Magnesium incorporated on the silicon sublattice paired with vanadium incorporated on the silicon sublattice in 4H-SiC [P6₃mc] (4H polytype, charge -2, spin 1/2, on the quasi-cubic site of Si and the quasi-cubic site of Si, about C1 symmetry, nucleus: Si with 4 C at 1.85 to 1.89 Å, 3.1 Å from the atom with the most spin) was studied in DD-PBE0 on HSE06 geometries, where its spin-up minus spin-down electron count in the atom's Voronoi cell equals 0.008 electrons.
Within PBEsol on HSE06 geometries, the Sc_Hf–Ta_Hf pair in monoclinic HfO₂ [P2₁/c] (charge -1, spin 1/2, about C1 symmetry, nucleus: Ta with 7 O at 2.01 to 2.24 Å, part of the defect and with the most spin) is found to have a spin-up minus spin-down electron count in the atom's Voronoi cell of 0.546 electrons.
The La_Hf–Si_Hf pair in ZrHfO₄ [Pc] (polar orthorhombic phase, Hf and Zr in alternate (001) planes, charge 0, spin 1/2, about C1 symmetry, nucleus: Hf with 7 O at 2.07 to 2.20 Å, 2.14 Å from the atom with the most spin) was studied in r2SCAN on HSE06 geometries (remark: a lower, rearranged state exists), where its spin-up minus spin-down electron count in the atom's Voronoi cell equals -0.009 electrons.
The Se_Si–Clᵢ pair in diamond cubic Si [Fd3̄m] (charge 0, spin 1/2, about Cs symmetry, nucleus: Si with 3 Si at 2.33 to 2.36 Å and 1 Se at 2.46 Å, with the most spin, mean of 2 alike) was studied in HSE06 (remark: probably depends on the cell's size; sensitive to the k-mesh), where its spin-up minus spin-down electron count in the atom's Voronoi cell equals 0.063 electrons, its N_s↑ − N_s↓ in the atom's PAW sphere equals 0.001 electrons, its N_p↑ − N_p↓ in the atom's PAW sphere equals 0.019 electrons and its N_d↑ − N_d↓ in the atom's PAW sphere equals 0.001 electrons.
Within r2SCAN on HSE06 geometries, the In_Sn–In_Sn pair in rutile SnO₂ (charge +1, spin 3/2, about C1 symmetry, nucleus: Sn with 6 O at 2.01 to 2.16 Å, 5.17 Å from the atom with the most spin) (remark: a lower, rearranged state exists; a state with opposed spins is lower; the ground state is unsure) is found to have a spin-up minus spin-down electron count in the atom's Voronoi cell of -0.007 electrons.
Within r2SCAN on HSE06 geometries, Cr on Ga's site in zinc-blende GaP [F-43m] (charge 0, spin 3/2, about C3v symmetry, nucleus: P with 3 Ga at 2.35 Å and 1 Cr at 2.38 Å, 2.38 Å from the atom with the most spin) is found to have a spin-up minus spin-down electron count in the atom's Voronoi cell of 0.013 electrons.
The Fe_Ga–Nᵢ pair in wurtzite GaN (charge -1, spin 3/2, about Cs symmetry, nucleus: Fe with 5 N at 1.91 to 2.10 Å, part of the defect and with the most spin) was studied in HSE06, where its spin-up minus spin-down electron count in the atom's Voronoi cell equals 3.069 electrons, its N_s↑ − N_s↓ in the atom's PAW sphere equals 0.020 electrons, its N_p↑ − N_p↓ in the atom's PAW sphere equals 0.057 electrons and its N_d↑ − N_d↓ in the atom's PAW sphere equals 2.922 electrons.
The As_Ga–O_As pair in zinc-blende GaAs (charge 0, spin 1/2, about C3v symmetry, nucleus: As with 4 Ga at 2.45 to 2.48 Å, 8.31 Å from the atom with the most spin, mean of 6 alike) was studied in PBEsol on HSE06 geometries (remark: this charge is never the stable one; the cell is far too small for this state), where its spin-up minus spin-down electron count in the atom's Voronoi cell equals 0.010 electrons.
Ca on Al's site next to Ca on Al's site in wurtzite AlN [P63mc] (charge -1, spin 1/2, about Cs symmetry, nucleus: Al with 4 N at 1.87 to 1.90 Å, 4.5 Å from the atom with the most spin, mean of 2 alike) was studied in PBEsol on HSE06 geometries, where its spin-up minus spin-down electron count in the atom's Voronoi cell equals 0.005 electrons.
Within r2SCAN on HSE06 geometries, the Al_C–B_C pair in diamond (C) (charge +1, spin 1/2, about Cs symmetry, nucleus: C with 4 C at 1.50 to 1.55 Å, 1.5 Å from the atom with the most spin) (remark: probably depends on the cell's size) is found to have a spin-up minus spin-down electron count in the atom's Voronoi cell of 0.009 electrons.
The Ge_La–Si_La pair in hexagonal La₂O₃ (charge +1, spin 1/2, about C1 symmetry, nucleus: Si with 4 O at 1.64 to 1.67 Å and 2 La at 3.24 to 3.25 Å, part of the defect, 3.73 Å from the atom with the most spin) was studied in r2SCAN on HSE06 geometries (remark: this charge is never the stable one), where its spin-up minus spin-down electron count in the atom's Voronoi cell equals 0.001 electrons.
Os on Al's site in α-Al2O3 [R-3c] (charge +2, spin 3/2, about C3 symmetry, nucleus: Os with 6 O at 1.91 to 1.96 Å, part of the defect and with the most spin) was studied in PBEsol on HSE06 geometries, where its spin-up minus spin-down electron count in the atom's Voronoi cell equals 1.862 electrons.